Computed values

[MPB, on r2SCAN with the gap of HSE06] WMgSrBaO6 (F-43m): minimum waveguide pitch (two guides, λ = 450 nm) = 715 nm
[MPB, on r2SCAN with the gap of HSE06] SLAO (SrLaAlO4) (Cmcm): minimum waveguide pitch (two guides, λ = 450 nm) = 851 nm
[MPB, on r2SCAN with the gap of HSE06] Al7BN8 (Cm): minimum waveguide pitch (two guides, λ = 450 nm) = 767 nm